DFT results

1. Zr15Ni16Sn14Sb2 (I-42m): DFT (r2SCAN) (remark: the magnetic order is undecided) largest atomic moment 0.06 μB, magnetisation 0.01 T, size of the spin polarisation at Fermi level 14 %, lead of parallel spins over the best other order 0.0 meV per magnetic atom